DFT results

| crystal | space group | system | method | remark | diffusion activation energy at constant vacancy concentration [eV] |
|---|---|---|---|---|---|
| platinum dialuminide | Fm-3m | vacancy-mediated Mg diffusion, occupying the Al lattice site, associated with a missing Al atom | optB86b-vdW on r2SCAN geometries | the same calculation in r2SCAN missed its lab check | 0.82 |
| purple gold | Fm-3m | vacancy-mediated Os diffusion, occupying the Al lattice site, associated with a missing Al atom | optB86b-vdW on r2SCAN geometries | the same calculation in r2SCAN missed its lab check | 0.61 |
| CNTi2 | I4_1/amd | vacancy-mediated Re diffusion, ordered-alloy cell, substitutional defect at Ti as a complex with a Ti monovacancy | r2SCAN meta-GGA | this method missed its lab check | 3.93 |
| MoC | P-6m2 | Sn migration by the vacancy mechanism, on Mo's site, paired with a vacancy of Mo | optB86b-vdW on r2SCAN geometries | the same calculation in r2SCAN missed its lab check | 2.69 |
| titanium trialuminide | I4/mmm | vacancy-mediated Re diffusion, initial configuration Re on Al site plus V(Al), ground-state pair has Re shifted to the Ti site | optB86b-vdW on r2SCAN geometries | the same calculation in r2SCAN missed its lab check | 0.73 |
| NiSi | Pnma | Rh migration by the vacancy mechanism, starting from Rh on Si's site and a vacancy of Si, whose lowest pair has Rh moved to Ni's site, axes b < a < c | optB86b-vdW on r2SCAN geometries | the same calculation in r2SCAN missed its lab check; may not be converged with the cell's size; an upper bound | 0.63 |
| W2C | P-31m | V migration by the vacancy mechanism, on W's site, paired with a vacancy of W | RPBE on r2SCAN geometries | the same calculation in r2SCAN missed its lab check | 2.57 |
| iridium monosilicide | Pnma | vacancy-mediated Al diffusion, Si-site species + V_Si pair, cell setting with b < a < c | r2SCAN meta-GGA | this method missed its lab check | 1.04 |
| molybdenum phosphide | P-6m2 | vacancy-mediated Sn diffusion, occupying the Mo lattice site, associated with a missing Mo atom | RPBE on r2SCAN geometries | the same calculation in r2SCAN missed its lab check; a structure wasn't relaxed in its final electronic state; an upper bound | 3.11 |
| zirconium diboride | P6/mmm | vacancy-mediated Ag diffusion, occupying the Zr lattice site, associated with a missing Zr atom | PBEsol on r2SCAN geometries | the same calculation in r2SCAN missed its lab check; may not be converged with the cell's size | 4.76 |
| RhSi | Pnma | Sc migration by the vacancy mechanism, on Rh's site, paired with a vacancy of Rh, axes b < a < c | r2SCAN meta-GGA | this method missed its lab check; an upper bound | 2.64 |
| AlNTi2 | P6_3/mmc | vacancy-mediated Sc diffusion, occupying the Al lattice site, associated with a missing Al atom | r2SCAN meta-GGA | this method missed its lab check; an upper bound | 0.83 |